We ran r2SCAN+rVV10 on Ba4CuZn4 (space group P42/nmc, no. 137) and found that its dNN(Cu–Zn) is 2.63 Å and its dNN(Ba–Cu) is 2.96 Å. We ran r2SCAN meta-GGA on PdCuAuIn (space group F-43m, no. 216) and found that its dNN(Cu–Au) is 2.75 Å, its dNN(Pd–Au) is 2.75 Å and its dNN(Pd–In) is 2.75 Å. When Cu2NiO4 (space group I41/a, no. 88) is calculated with r2SCAN+U, the dNN(Cu–O) is 1.83 Å and the dNN(Ni–O) is 2.05 Å. When CaB2Se6 (space group Cmce, no. 64) is calculated with r2SCAN+rVV10, the dNN(B–Se) is 2.02 Å and the dNN(Ca–Se) is 3.03 Å. We ran r2SCAN meta-GGA on Ti6Ge5 (space group Ibam, no. 72) and found that its dNN(Ti–Ge) is 2.49 Å and its Ge–Ge nearest-neighbor distance is 2.61 Å. We ran r2SCAN meta-GGA on LuCo2Ge2 (space group I4/mmm, no. 139) and found that its dNN(Co–Ge) is 2.31 Å and its dNN(Lu–Ge) is 3.02 Å. When Ag2CuUCl8 (space group P2/m, no. 10) is calculated with r2SCAN+rVV10, the dNN(Cu–Cl) is 2.28 Å, the dNN(U–Cl) is 2.59 Å and the dNN(Ag–Cl) is 2.60 Å. We ran r2SCAN meta-GGA on BaIrSn (space group C2/m, no. 12) and found that its dNN(Ir–Sn) is 2.67 Å and its dNN(Ba–Ir) is 3.00 Å. We ran r2SCAN+rVV10 on Rb2GeOSeS (space group C2/m, no. 12) and found that its dNN(Ge–O) is 1.85 Å, its dNN(Ge–S) is 2.15 Å, its dNN(Ge–Se) is 2.28 Å and its dNN(Rb–S) is 3.24 Å. We ran r2SCAN+rVV10 on LaBiIn2Se4 (space group P2/m) and found that its dNN(Bi–Se) is 2.98 Å, its dNN(La–Se) is 2.99 Å and its dNN(In–Se) is 3.22 Å. We ran r2SCAN meta-GGA on Ag4S2F3 (space group C2/c, no. 15) and found that its S–S nearest-neighbor distance is 2.05 Å and its dNN(Ag–F) is 2.29 Å. We ran r2SCAN+U on Ba2U2O7 (space group Imma, no. 74) and found that its dNN(U–O) is 2.06 Å and its dNN(Ba–O) is 2.57 Å.